At the r2SCAN+rVV10 level, the reaction O-[C2H6ClSi]* + Hf(NMe2)4 → O-Hf(NMe2)3* + [C2H6ClSi]NMe2 (Hf(NMe2)4 = tetrakis(dimethylamido)hafnium) at a full inhibitor layer of dichlorodimethylsilane (bound by SiMe2Cl2 + H* → SiC2H6Cl* + HCl; 3.3 per nm²), less one molecule per cell, on amorphous HfO2 with 6.7 OH per nm² (1.19 nm² cell) (remark: not checked against measurements; an unconfirmed saddle; one patch of a glass that a learned potential made) shows a transition-state energy (relative to the separated reactants) of 0.96 eV and an activation barrier (from the adsorbed state) of 1.72 eV.
According to transition-state theory on rev-vdW-DF2//r2SCAN+rVV10, the reaction O-H* + Ru(EtCp)2 → O-Ru(EtCp)* + EtCpH (Ru(EtCp)2 = bis(ethylcyclopentadienyl)ruthenium) at a full inhibitor layer of 3-hexyne (bound by hexyne + H* → C6H11*; 3.1 per nm²) on TiN(111) + 1 ML O (next-layer N sites) + 1/3 ML H (on O) (10 Pa gas pressure, 1.62 nm² cell) (remark: not checked against measurements; from a constrained structure, not a true saddle; with estimated vibrations) has a Arrhenius activation energy of the reaction from the adsorbed state (250 °C) of 5.39 eV, a log10 of the rate constant of the reaction from the adsorbed state in s⁻¹ (250 °C) of -38.4 and a log10 of the reaction probability per collision (250 °C) of -52.2.
According to transition-state theory on ωB97M-V//r2SCAN+rVV10, the reaction O-H* + Ta(NtBu)(NMe2)3 → O-Ta(NHtBu)(NMe2)3* (Ta(NtBu)(NMe2)3 = (tert-butylimido)tris(dimethylamido)tantalum) at a full inhibitor layer of (dimethylamino)trimethylsilane (bound by SiMe3(NMe2) + H* → SiC3H9* + C2H7N; 2.8 per nm²) on non-crystalline SiO<sub>2</sub> with 4.1 surface OH groups per square nanometer (10 Pa gas pressure, 1.45 nm² cell) (remark: not checked against measurements; one patch of a glass that a learned potential made; the product can fall back, so it assumes a further step that takes 1 s; the slab has a lower form; with estimated vibrations) has a log10 of the net rate per site in s⁻¹, ignoring competing reactions (150 °C) of -27.0, a log10 of the net rate per site in s⁻¹, ignoring competing reactions (250 °C) of -25.2 and a log10 of the net rate per site in s⁻¹, ignoring competing reactions (350 °C) of -23.9.